Simulation summary

Compound & Space group & Method & Mean atomic volume [A^3/atom] \\
\hline
ZrHf2C2 & Immm & r²SCAN+D3(BJ) & 15 \\